## low-density a-InGaZnO₄ model with ρ = 5.53 g·cm⁻³, O atom (neighbours Ga at 1.82 Å (which has 4 O), Zn at 1.86 Å (4 O), Zn at 1.99 Å (3 O); 2.78 Å from the defect) at interstitial H (charge -1; as H on metal; nearest metals Zn at 1.7 Å, Zn at 1.7 Å, Ga at 3.3 Å, Zn at 3.5 Å and In at 3.7 Å)
DFT (r2SCAN) results
remark: not checked against measurements; a learned potential made the glass; usually not the lowest form at this charge; without the cell's charged background, about 0.2 eV higher per unit of positive charge; with the core hole its sign may differ
initial-state ΔBE(O 1s) vs. the O mean in the defect-free film: -0.26 eV
defect-induced initial-state shift in the O 1s binding energy of the same atom: -0.61 eV

## SiOCH, modeled as methylated amorphous SiO₂ with 2.8 Si-CH₃ and 1.4 OH per nm², reaction Ru(dmbd)(CO)3 → Ru(dmbd)(CO)2* + CO (Ru(dmbd)(CO)3 = tricarbonyl(2,3-dimethylbutadiene)ruthenium) at a full inhibitor layer of (dimethylamino)trimethylsilane (bound by SiMe3(NMe2) + H* → SiC3H9* + C2H7N; 0.7 per nm²), 1.45 nm² supercell
ωB97M-V//r2SCAN+rVV10 results
remark: not checked against measurements; from a constrained structure, not a true saddle; one patch of a glass that a learned potential made; the slab may have a lower form
ΔETS (vs. separated reactants): 0.99 eV
reaction barrier from the adsorbed state: 1.67 eV
ΔE‡ shift of the TS level by the inhibitor (inhibited − uninhibited, best site on each): 0.07 eV